HSE06 on r2SCAN geometries gives a Ga atom (bonded to 5 O; to 4 O without the defect; 3.62 Å from the defect) at an O vacancy (charge +2; the missing O was bonded to 2 Ga and 1 Zn; nearest metals Ga at 1.9 Å, Ga at 2.0 Å, Zn at 2.0 Å, Zn at 3.2 Å and Ga at 3.3 Å) in a-Ga-Zn-O (cation ratio Ga:Zn = 2:1) (remark: such values missed their lab check; a learned potential made the glass; includes a lasting rearrangement of the glass) a ⁷¹Ga quadrupole coupling constant (C_Q) of 13.4 MHz.